First-principles data

W3MoO12 [Pmm2] (+3% uniaxial strain along [010], other dimensions held) was studied in HSE06 (remark: doubtful: it includes the strain energy of another functional's geometry), where its energy relative to the unstrained cell equals 21.27 meV/atom.
Within r2SCAN+rVV10, VSnTe4 [P3m1] is found to have a density of states within about 0.2 eV of the Fermi level of 0.636 states/eV per atom, a spin polarisation near the Fermi level of 54.47 % and a largest spin moment on one atom of 1.937 μB.
monoclinic ordered NiSi0.25Ge0.75 [Pm, #6] was studied in PET-OMat-S (machine-learned potential), where its volume equals 13 Å³/atom.
orthorhombic Cu2PdAuCe4 [Pmmm, #47] was studied in PBE, where its longest distance from Pd to its first shell of neighbours equals 3.243 Å.
Within PBEsol, monoclinic GaInCu2O4 [P2/m, #10] is found to have a mean electron effective mass of 0.47 m_e.
monoclinic HfSiN2O [Cc, #9] was studied in PBE (remark: doubtful: it includes the strain energy of another functional's geometry), where its formation energy equals -1.9 eV/atom.
Within rSCAN, rhombohedral SnPb6Se7 [R-3, #148] (remark: doubtful: it includes the strain energy of another functional's geometry) is found to have a formation energy of -0.6 eV/atom.
hexagonal Ni5Lu [P6/mmm, #191] (-1% uniaxial strain along [1-100]) was studied in PBE, where its mean transverse strain equals 0.291 %.
hexagonal Al3Cu5 [P-6m2, #187] was studied in EAM (force field), where its shear modulus (Hill average) equals 12.82 GPa, its Young's modulus (Hill average) equals 36.95 GPa, its elastic constant C11 equals 136.5 GPa, its elastic constant C12 equals 125.8 GPa, its elastic constant C13 equals 65.64 GPa and its elastic constant C33 equals 152.8 GPa.
Within SevenNet-0 (machine-learned potential), Y2AsTe2S [P-3m1] (remark: doubtful: it relaxed to a cell whose proportions differ from the given one's by over 8%) is found to have a lowest optical phonon at the zone centre (negative if imaginary) of 34.23 cm⁻¹.
CoSi2 [P6/mmm] was studied in r2SCAN (remark: doubtful), where its largest spin moment on one atom equals 1.597 μB.
Within revTPSS, monoclinic ReSnSe4 [P2/m, #10] is found to have a calculated band gap of 0.0 eV.
trigonal PtSnS4 [P-3m1, #164] was studied in MACE-MPA-0+D3(BJ) (machine-learned potential), where its elastic constant C44 equals 8.97 GPa and its Poisson's ratio (Hill average) equals 0.298.
Within PBEsol, NbRuCoAl [P4mm] (-0.8% biaxial strain in the (001) plane) is found to have a strain normal to the (001) plane of 0.718 %.
Within PBE+D3(BJ), tetragonal ordered Cs0.5Rb0.5Br [P4/mmm, #123] is found to have a volume of 38 Å³/atom.
trigonal AlCuCo [P3m1, #156] was studied in PBE (remark: doubtful), where its net magnetic moment equals 0.4 μB/atom.
Within PBEsol, half-Heusler yttrium platinum bismuthide (remark: without LO-TO splitting) is found to have a highest zone-center phonon frequency of 164 cm-1.
Within PET-OMAD-S (machine-learned potential), orthorhombic ordered Sn0.375Ge0.375Si0.25 [Pmm2, #25] is found to have a shear modulus (Hill average) of 26.65 GPa, a Young's modulus (Hill average) of 68.96 GPa, a Poisson's ratio (Hill average) of 0.294, a Vickers hardness (empirical estimate) of 4.024 GPa, a longitudinal speed of sound in a polycrystal of 4.276 km/s and a transverse speed of sound in a polycrystal of 2.310 km/s.
Within PBE, rhombohedral GaFe3O6 [R3, #146] (+1% biaxial strain in the (0001) plane, other dimensions held) is found to have a mean distance to the nearest neighbour of 1.950 Å, a shortest distance from Fe to its first shell of neighbours of 1.939 Å and a longest distance from Fe to its first shell of neighbours of 2.184 Å.
Within PBEsol, Si3C [R3m] (-3% uniaxial strain along [0001], other dimensions held) is found to have a lowest optical phonon at the zone centre (negative if imaginary) of 124.8 cm⁻¹.
monoclinic NiFeP [Pm, #6] (-1% biaxial strain in the (010) plane) was studied in PBE, where its largest spin moment on one atom equals 1.971 μB, its energy relative to the unstrained cell equals 2.314 meV/atom and its mean in-plane stress, positive in tension equals -3.365 GPa.
Within PBEsol, beta-tin nitride [P63/m, #176] is found to have a volume of 17 Å³/atom.
Within MACE-MPA-0 (machine-learned potential), trigonal Hf2GeO6 [P-3m1, #164] (remark: without LO-TO splitting) is found to have a highest zone-center phonon frequency of 594 cm-1.
monoclinic zirconia [P21/c, #14] was studied in WC (remark: doubtful: it includes the strain energy of another functional's geometry), where its energy relative to the fluorite structure equals -46.10 meV/atom.
Within LDA, tetragonal InLi5N2Te [P4/mmm, #123] is found to have a mean electron effective mass of 0.22 m_e.
Within PBE, Y6ScInN8 [C2/m] (+0.75% uniaxial strain along [001]) is found to have a longest distance from Y to its first shell of neighbours of 2.465 Å and a mean transverse strain of -0.163 %.
Within r2SCAN, HfZr4O10 [I4/m] (+1% biaxial strain in the (100) plane) is found to have a volume of 11 Å³/atom.
Within PET-MAD-S 1.6 (machine-learned potential), hexagonal NbP (niobium phosphide) [P63/mmc, #194] (started as wurtzite) is found to have an energy relative to the I41md structure of 462.4 meV/atom.
hexagonal AlInS3 [P63/mmc, #194] was studied in PBEsol, where its formation energy equals -0.8 eV/atom.
1T-vanadium disulfide (on the lattice of TiS2) was studied in rev-vdW-DF2, where its density of states within about 0.2 eV of the Fermi level equals 0.494 states/eV per atom, its mean Fermi velocity equals 1.444 10⁵ m/s, its spin polarisation near the Fermi level equals 63.30 %, its shear modulus (Hill average) equals 23.91 GPa, its Young's modulus (Hill average) equals 52.98 GPa and its elastic constant C11 equals 88.41 GPa.
Within rSCAN, a sheet of CuBr (on the lattice of CuI) is found to have a hole mass (harmonic mean over directions) of 2.003 m_e.
Within SCAN, rhombohedral Zn2RbBO3H2 [R32, #155] is found to have a calculated smallest direct gap of 4.777 eV.